DFT results

Formula; Case; Method; Result
intermediate in the aqueous cleavage of the Si-C bond of Si(OH)2-CH2 in the ring Si(OH)2CH2(SiH2CH2) (a cluster model of SiC or SiCO) by OH⁻; "3 further explicit waters, etchant at 1 mol/L, associative path; at this point: adduct"; ωB97M-V/SMD//B3LYP-D4; "WBI(Si–C_leaving) 0.62; IAO charge on the central Si atom 1.66 e; IAO-derived partial atomic charge on the C being displaced -1.12 e"
first transition state in the aqueous cleavage of the Si-C bond of Si(OH)-CH2 at a corner of the cage Si4(CH2)6, whose other corners bear H (a cluster model of SiC) by water; "3 further explicit waters, in pure water, dissociative path; at this point: Si-C breaks and 3 H transfers"; ωB97M-V/SMD//B3LYP-D4; "WBI(Si–C_leaving) 0.46; IAO charge on the central Si atom 1.58 e; IAO-derived partial atomic charge on the C being displaced -1.10 e"
first transition state in the aqueous cleavage of the Si-C bond of Si(OH)F2-CH3 (a cluster model of a low-k organosilicate) by water (helped by NH3); "3 further explicit waters, etchant at 1 mol/L, associative path; at this point: Si-O forms and H transfer"; ωB97M-V/SMD//B3LYP-D4; "WBI(Si–C_leaving) 0.79; IAO charge on the central Si atom 1.88 e; IAO-derived partial atomic charge on the C being displaced -0.94 e; Wiberg bond order (WBO) of the forming silicon–oxygen bond 0.30"
second transition state in the aqueous cleavage of the Si-C bond of SiF3-CH2OH (a cluster model of a low-k film, as made or after a plasma) by F⁻; "3 further explicit waters, etchant at 1 mol/L, associative path; at this point: Si-O forms"; ωB97M-V/SMD//B3LYP-D4; "WBI(Si–C_leaving) 0.73; IAO charge on the central Si atom 1.92 e; IAO-derived partial atomic charge on the C being displaced -0.47 e; Wiberg bond order (WBO) of the forming silicon–oxygen bond 0.08"